DFT results

La4AsPI4 (C2/m) (cell parameters taken from La4AsPBr4) was studied in rVV10, where its wavenumber of the lowest-lying optical phonon at the Brillouin zone centre (negative if imaginary) equals 54.50 cm-1.
Within HSE06, YNi4Al (Cmmm) is found to have a formation energy from the elements of -0.49 eV/atom.
Within PET-OMat-S (machine-learned potential), Mo2Ru4AgAl (R-3m) (-2.4% uniaxial strain along [0001]) is found to have a wavenumber of the lowest-lying optical phonon at the Brillouin zone centre (negative if imaginary) of 111.7 cm-1.
TaTi2Si2 (P4/mbm) was studied in HSE06, where its wavenumber of the lowest-lying optical phonon at the Brillouin zone centre (negative if imaginary) equals 91.32 cm-1.
VSeBr (P21/m) was studied in HISS, where its theoretical energy gap equals 1.30 eV.
Within r²SCAN, SnPb3S4 (C2/m) ((001)-plane biaxial strain: -0.75%) is found to have a wavenumber of the lowest-lying optical phonon at the Brillouin zone centre (negative if imaginary) of -46.31 cm-1.
Within r²SCAN, LiRb2AsF6 (Fm-3m) (remark: without LO-TO splitting) is found to have a maximum zone-center phonon frequency (no LO-TO splitting) of 468 cm-1.
Within optB88-vdW, Zr2SnS6 (C2/m) is found to have a harmonic mean of the directional hole effective masses of 0.944 mₑ.
ZnRhSc2 (P4/mmm) was studied in r²SCAN, where its theoretical density equals 6.115 g cm⁻³, its average nearest-neighbor distance equals 2.814 Å, its lattice parameter a equals 3.220 Å, its unit-cell parameter c equals 6.764 Å and its average Zn-site bond length (14 nearest neighbors) equals 3.050 Å.
Within r²SCAN, Ti2VW (Fm-3m) is found to have an atomic volume of 15.9 A^3/atom.
ScIn2AlN4 (Amm2) (at 5 GPa) was studied in r²SCAN, where its maximum first-shell bond length around aluminum equals 1.963 Å and its ΔV/V0 equals -3.001 %.
Within GGA-PBEsol, Ti8CN (Fm-3m) (remark: without LO-TO splitting) is found to have a maximum zone-center phonon frequency (no LO-TO splitting) of 630 cm-1.
Within r2SCAN-L, SnGaAg2Sr (Imm2) is found to have an atomic volume of 23.9 A^3/atom.
Within PET-OMAD-S (machine-learned potential), Ag2GeSe2Te (Imm2) is found to have an atomic volume of 26.8 A^3/atom.
HfS3 (P21/m) (+1.5% uniaxial strain along [010]) was studied in HSE06+D3, where its maximum first-shell bond length around hafnium equals 2.692 Å and its strain averaged over the two transverse directions equals -0.319 %.
ordered In0.75Al0.25P0.5As0.5 (P3m1) (under uniaxial strain of -4.5% in the [1-100] direction) was studied in CHGNet 0.3.0 (machine-learned potential), where its strain energy equals 4.135 meV per atom and its axial stress under uniaxial loading (tensile positive) equals -1.208 GPa.